[r2SCAN+rVV10] pristine rhodium (111) substrate, Ga atom (in CH3Ga; bonded to C, and to 3 Rh of the surface) of reacted GaMe3 (split into CH3Ga (on Rh) and 2 × CH3 (on Rh)), coverage 1.01 per nm² (remark: other products may be lower): bond length Ga-C = 1.95 Å, shortest bond length Ga-Rh (to the surface) = 2.42 Å, longest bond length Ga-Rh (to the surface) = 2.57 Å, height above the adsorbate-free surface's top heavy atom = 1.9 Å